Calculated properties

hybrid DFT (HSE06) run on VTa2NbC4 (11-20) surface [R3m], film 4.6 angstroms in thickness finished: computed band gap = 0.0 eV
DFT (r2SCAN) run on ordered Ta0.5Nb0.5W2 (10-10) surface [P-3m1], film 11.7 angstroms in thickness finished: computed band gap = 0.0 eV
N12 run on LaZrTe3 [C2/m] finished: computed band gap = 0.0 eV
TM run on double perovskite MgLa2ZrO6 (010) surface, film 11.5 angstroms in thickness finished: computed band gap = 3.2 eV
r2SCAN+D3(BJ) run on Cs2AuP [Cmcm] finished: computed band gap = 1.0 eV
ωB97X run on ordered Mg0.5Zn0.5SiSbAs [C2] finished: computed band gap = 5.1 eV
HSEsol run on Rb2CaCl2I2 (100) surface [I4/mmm], film 8.0 angstroms in thickness finished: computed band gap = 4.4 eV
optB88-vdW run on YLu2Sc3Pd6 [Immm] finished: computed band gap = 0.0 eV
hybrid DFT (HSE06) run on Mn3Ni2 [P4/mmm], (101) surface, 10.8 Å film finished: computed band gap = 0.0 eV
hybrid DFT (HSE06) run on Ba2CaMoO6 (010) surface [C2/m], film 8.8 angstroms in thickness finished: computed band gap = 3.3 eV
hybrid DFT (HSE06) run on Zr3IrGa5 (10-10) surface [P-62m], film 23.0 angstroms in thickness finished: computed band gap = 0.0 eV
DD-RSH-CAM run on strontium hexafluorotitanate [R-3m] finished: computed band gap = 10.9 eV
DFT (r2SCAN) run on CoGa2Al6 [P-62m] finished: computed band gap = 0.0 eV
DFT (r2SCAN) run on MnAlSi (110) surface [I4mm], film 8.5 angstroms in thickness finished: computed band gap = 0.0 eV
BEEF-vdW run on Ti6RhCu [I4/mmm], (100) surface, 10.6 Å film finished: computed band gap = 0.0 eV
r2SCAN+D3(BJ) run on TaAu4 [I4/mmm] finished: computed band gap = 0.0 eV
hybrid DFT (HSE06) run on niobium-germanium [Cmcm] finished: computed band gap = 0.0 eV [measured: Nb3Ge (phase not stated): band gap = 0 eV (a metal, no gap)]
DFT (LDA) run on Zn3NiO4 [Cmmm] (remark: not the ground state) finished: computed band gap = 0.2 eV
hybrid DFT (HSE06) run on NaAcPo2 [R-3m], (11-20) surface, 12.0 Å film finished: computed band gap = 1.7 eV
DFT-PBEsol run on HgGeSe [Pmn21], (110) surface, 13.3 Å film (remark: doubtful: the gap is so narrow that the bands may be crossed or inverted) finished: computed band gap = 0.1 eV
DFT (LDA) run on Zr3TaS8 [R-3m], sheet, 3 layers finished: computed band gap = 0.0 eV
DFT (r2SCAN) run on PbSn2SSe2 [I4/mmm], (110) surface, 11.8 Å film finished: computed band gap = 0.8 eV
hybrid DFT (HSE06) run on ordered Zr0.5Ti1.5Pd2InSb [C2] finished: computed band gap = 0.7 eV
hybrid DFT (HSE06) run on ordered In0.25Ga0.75P0.75Sb0.25 (11-20) surface [P3m1], film 4.0 angstroms in thickness finished: computed band gap = 2.4 eV